Simulation summary

PbZr3O2 (P6_3/mmc, no. 194) / r2SCAN+rVV10 / density 9.00 g/cc / decomposition energy (negative if stable) 336 meV atom⁻¹ / energy of cohesion 6.24 eV/atom / electronic DOS g(E_F) 0.58 per eV per atom
Sc5CS4 (C2/m, no. 12) / DFT (r2SCAN) / density 3.61 g/cc / decomposition energy (negative if stable) 0 meV atom⁻¹ / energy of cohesion 5.87 eV/atom / electronic DOS g(E_F) 0.35 per eV per atom
LaAg5In2 (Pnma, no. 62) / DFT (r2SCAN) / density 8.59 g/cc / decomposition energy (negative if stable) 57 meV atom⁻¹ / energy of cohesion 3.09 eV/atom / electronic DOS g(E_F) 0.40 per eV per atom
NiS (P6_3/mmc, no. 194) / DFT (r2SCAN) / density 5.37 g/cc / decomposition energy (negative if stable) 19 meV atom⁻¹ / energy of cohesion 4.27 eV/atom [experiment: NiS (millerite, R3m): cohesive energy = 4.12 eV per atom; NiS (rhombohedral, R3m): density = 5.5 g/cm³]
LaMnHfO5 (Pnma) / r2SCAN+U / density 7.05 g/cc / decomposition energy (negative if stable) 142 meV atom⁻¹
Fe5Si2S (R-3m, no. 166) / DFT (r2SCAN) / density 6.21 g/cc / decomposition energy (negative if stable) 124 meV atom⁻¹ / energy of cohesion 4.64 eV/atom / electronic DOS g(E_F) 0.34 per eV per atom
Bi3NiO6 (P-1, no. 2) / r2SCAN+U+rVV10 / density 9.01 g/cc / decomposition energy (negative if stable) 60 meV atom⁻¹
CoSnF7 (Imma, no. 74) / r2SCAN+U+rVV10 / density 3.97 g/cc / decomposition energy (negative if stable) 39 meV atom⁻¹
PdSi6 (P-3m1, no. 164) / DFT (r2SCAN) / density 3.38 g/cc / decomposition energy (negative if stable) 36 meV atom⁻¹ / energy of cohesion 4.70 eV/atom / electronic DOS g(E_F) 0.14 per eV per atom
PtSc2S4 (P-1) / r2SCAN+rVV10 / density 4.85 g/cc / decomposition energy (negative if stable) 68 meV atom⁻¹ / energy of cohesion 5.50 eV/atom
Rh2Zn2H (Cmce, no. 64) / DFT (r2SCAN) / density 9.86 g/cc / decomposition energy (negative if stable) 31 meV atom⁻¹ / energy of cohesion 3.55 eV/atom / electronic DOS g(E_F) 0.26 per eV per atom
TiNb2O4 (P-1, no. 2) / r2SCAN+U / density 5.82 g/cc / decomposition energy (negative if stable) 70 meV atom⁻¹
GaSe (C2/m) / vdW-DF-cx / density 5.26 g/cc / decomposition energy (negative if stable) 63 meV atom⁻¹ [experiment: GaSe (hexagonal, layered): density = 5.03 g/cm³]
VO (Pmmn, no. 59) / r2SCAN+U / density 5.55 g/cc / decomposition energy (negative if stable) -2 meV atom⁻¹ [experiment: VO (Fm-3m): density = 5.6 g/cm³]
W2Mn21B6 (I4mm, no. 107) / DFT (r2SCAN) / density 8.30 g/cc / decomposition energy (negative if stable) 58 meV atom⁻¹ / energy of cohesion 4.31 eV/atom / electronic DOS g(E_F) 0.43 per eV per atom
NiPdF4 (I4_1/a, no. 88) / r2SCAN+U / density 5.33 g/cc / decomposition energy (negative if stable) 15 meV atom⁻¹
Ni3SnTe4 (P-3m1, no. 164) / r2SCAN+rVV10 / density 7.82 g/cc / decomposition energy (negative if stable) -1 meV atom⁻¹ / energy of cohesion 3.80 eV/atom / electronic DOS g(E_F) 0.58 per eV per atom
Co2GeO5 (P-1, no. 2) / r2SCAN+U / density 5.88 g/cc / decomposition energy (negative if stable) 69 meV atom⁻¹
GeW2O7 (C2/c) / r2SCAN+U+rVV10 / density 8.52 g/cc / decomposition energy (negative if stable) 57 meV atom⁻¹
BaPdO2 (R-3) / DFT (r2SCAN) / density 5.81 g/cc / decomposition energy (negative if stable) 140 meV atom⁻¹ / energy of cohesion 4.63 eV/atom
Li7VAl7Si8 (F-43m) / DFT (r2SCAN) / density 2.08 g/cc / decomposition energy (negative if stable) 137 meV atom⁻¹ / energy of cohesion 3.54 eV/atom / electronic DOS g(E_F) 0.28 per eV per atom
LaSc3InN5 (P1, no. 1) / DFT (r2SCAN) / density 5.55 g/cc / decomposition energy (negative if stable) 88 meV atom⁻¹ / energy of cohesion 5.78 eV/atom
Ti4CrZn3Ga8 (P4/mmm) / DFT (PBEsol) / density 7.16 g/cc / decomposition energy (negative if stable) 35 meV atom⁻¹ / electronic DOS g(E_F) 0.35 per eV per atom
Na3HfRuO6 (R-3c, no. 167) / DFT (r2SCAN) / density 5.30 g/cc / decomposition energy (negative if stable) 130 meV atom⁻¹ / energy of cohesion 5.06 eV/atom
Mg2GeSiO6 (I212121), no spin / r2SCAN+U+rVV10 / density 4.14 g/cc
Ca2AlVO6 (I41/a) / DFT (r2SCAN) / density 3.51 g/cc / decomposition energy (negative if stable) 25 meV atom⁻¹ / energy of cohesion 6.08 eV/atom
BaWF8 (P2_12_12_1, no. 19) / DFT (r2SCAN) / density 5.41 g/cc / decomposition energy (negative if stable) -31 meV atom⁻¹ / energy of cohesion 5.01 eV/atom
InReS3 (P-1, no. 2) / r2SCAN+rVV10 / density 6.06 g/cc / decomposition energy (negative if stable) 152 meV atom⁻¹ / energy of cohesion 4.51 eV/atom
Be3As2 (Ia-3) / DFT (r2SCAN) / density 3.95 g/cc / decomposition energy (negative if stable) 41 meV atom⁻¹ / energy of cohesion 3.57 eV/atom
GeMoO5 (P4/n, no. 85) / DFT (r2SCAN) / density 4.73 g/cc / decomposition energy (negative if stable) 56 meV atom⁻¹ / energy of cohesion 5.29 eV/atom
W5AuBi (P3m1, no. 156) / DFT (r2SCAN) / density 16.73 g/cc / decomposition energy (negative if stable) 44 meV atom⁻¹ / energy of cohesion 6.47 eV/atom / electronic DOS g(E_F) 0.41 per eV per atom
VZnC (C2/m) / DFT (r2SCAN) / density 6.47 g/cc / decomposition energy (negative if stable) 74 meV atom⁻¹ / energy of cohesion 4.92 eV/atom / electronic DOS g(E_F) 0.41 per eV per atom